Simulation summary

LDA (VWN) gives Co₂VMg (P4/mmm) a mean density of states in a window of roughly ±0.4 eV centred on EF of 1.086 states/eV per atom, a spin polarization near the Fermi level of 6.01 % and a maximum site-projected spin moment of 0.285 μB. r2SCAN gives Pt₃S₂Se₂Te₂ (Cm) (remark: doubtful: it includes the strain energy of another functional's geometry) an enthalpy of formation of -0.4 eV/atom. When Hf3N4 (I-43d) is measured, the band gap is 1.8 eV (cubic (c-Hf3N4)). r2SCAN gives Th3P4-type trihafnium tetranitride a calculated maximum bandgap in the neighbourhood of the Fermi energy of 1.357 eV and a calculated electronic gap between occupied and empty levels of 1.357 eV. vdW-DF-cx predicts that a (110)-oriented surface of La₃Ba (P4/mmm) (7.9 Å film) has a vacuum work function of 1.4 eV. r2SCAN predicts that a (101)-oriented surface of IrTaCa (P4/nmm) (11.2 Å film) has a γ_surf of 1.6 J/m2. r2SCAN gives SnCdSb₂ (I4̄2d) an atomic volume of 35 Å^3/atom. PBEsol predicts that a neutral H interstitial in CuTe2Se2 (P-1) (30-atom cell) has a maximum displacement of a host atom from its unrelaxed position of 0.521 angstrom. Stillinger-Weber (force field) gives a (112̄0)-oriented surface of Hg₂Cd₃STe₄ (R3m) (9.0 Å film) a γ_surf of 0.5 J/m2. HISS gives an O_{Br} center in a sheet of RhTeBr (1 in 12) an electron affinity of 4.5 eV. HSE06 gives a (112̄0)-oriented surface of Sn₆AuNi₃ (R3̄m) (4.3 Å film) a calculated band-gap energy of 0.0 eV. PBEsol gives Sc₂AsTe (C2/m) a calculated band-gap energy of 0.0 eV. HSE12s gives the (110) surface of Sr4Mg5La (P4/mmm) (8.6 Å film) a calculated band-gap energy of 0.0 eV. r2SCAN gives Co₃ZrHf₂ (P4/mmm) (remark: doubtful) a VRH shear modulus G of 78.51 GPa, an isotropic Young's modulus in the Voigt–Reuss–Hill (VRH) scheme of 199.4 GPa, an elastic tensor component C11 of 251.0 GPa, an elastic tensor component C12 of 92.17 GPa, an elastic tensor component C13 of 88.40 GPa and an elastic tensor component C33 of 262.7 GPa. PET-OMat-S (machine-learned potential) predicts that a (010)-oriented surface of Tl₄CsI₅ (Immm) (10.6 Å film) has a γ_surf of 0.1 J/m2. r2SCAN gives the (001) surface of TaV5W6 (Immm) (6.5 Å film) a vacuum work function of 4.9 eV. r2SCAN gives a Zr_{Nb} center in niobyl arsenate (P4/n) (1 in 4) (remark: doubtful: the cell's symmetry or starting geometry may have kept it from a lower structure) a calculated electronic gap between occupied and empty levels of 0.000 eV. PBEsol gives a neutral Nᵢ center in Hg₄Ni (Im3̄m) (25-atom cell) a mean density of states in a window of roughly ±0.4 eV centred on EF of 0.336 states/eV per atom. PBEsol predicts that a neutral K-on-Rb antisite (next to 4 Bi, 1 Cs, 3 K and 3 Rb) in CsRb3K2Bi2 (P3m1) (32-atom cell, from the pure elements) has a defect formation energy of 0.0 eV. PBEsol predicts that a (001)-oriented surface of TiK₂Br₄I₂ (C2/m) (6.2 Å film) has an electron affinity of 4.7 eV. PBEsol predicts that a Zn_{Ge} center in L12 Ni₃Ge (Pm3̄m) (1 in 8) has a mean density of states in a window of roughly ±0.4 eV centred on EF of 0.846 states/eV per atom. vdW-DF-C09 gives Ba₆NO₃F₂ (C2/m) (remark: doubtful: it includes the strain energy of another functional's geometry) an enthalpy of formation of -2.7 eV/atom. WC predicts that an Ir_{Pd} center in CdI2-type palladium ditelluride (25% Ir) has a mean density of states in a window of roughly ±0.4 eV centred on EF of 0.418 states/eV per atom. LDA predicts that TiZr₂HfS₈ (P3m1) has a calculated maximum bandgap in the neighbourhood of the Fermi energy of 0.361 eV and a calculated electronic gap between occupied and empty levels of 0.361 eV. PET-OMat-S (machine-learned potential) gives HfTa2C2 (Immm) an atomic volume of 14 Å^3/atom.